DFT results

[r2SCAN+rVV10] Bi2NiSc2 (R3m), (01-15) facet, no spin: specific surface energy = 1.21 J/m²
[DFT (r2SCAN)] Sc3SbTe (P4/nmm): enthalpy of formation = -1.06 eV per atom
[DFT (r2SCAN)] Tl2Zr3B4 (P-6m2): enthalpy of formation = -0.70 eV per atom
[r2SCAN+rVV10] InLaSrS4 (Pmc2_1): crystallographic density D_x = 4.61 g/cm^3, energy relative to the most stable decomposition products = 33 meV/atom, cohesive energy per atom = 4.91 eV per atom
[DFT (r2SCAN)] PaNiRhGa2 (P4/nmm) (remark: the magnetic order is undecided): largest atom-resolved magnetic moment = 0.47 μ_B, magnetic polarization J = 0.10 T, absolute DOS spin polarization at E_F = 2 %, energetic preference for ferromagnetism over the lowest-lying alternative ordering = 1 meV per magnetic atom
[r2SCAN+U] NiCoO2 (R-3m): crystallographic density D_x = 6.61 g/cm^3, energy relative to the most stable decomposition products = 2 meV/atom
[DFT (r2SCAN)] Na3B3C20 (Pm-3n): calculated E_g = 3.36 eV
[DFT (r2SCAN)] ZnCa2LiN (P4/mmm), (111) facet: specific surface energy = 0.41 J/m²